TiO2 in the α-PbO2 structure with 2 Ti replaced by Bi and 1 oxygen vacancy in a cell of 12 formula units (lowest in energy of the arrangements tried, cell shape and volume relaxed) was studied in HSE06 on r²SCAN+rVV10 geometries (remark: the same calculation in r2SCAN+rVV10 missed its lab check; the rutile cell is partly reconstructed; the rutile cell can't hold a distortion that may lower it; the α-PbO2-type cell is partly reconstructed; these methods wrongly put other TiO2 phases below rutile; the α-PbO2-type cell's phonons weren't tested), where its total energy with respect to the rutile phase equals -81.7 meV per formula unit.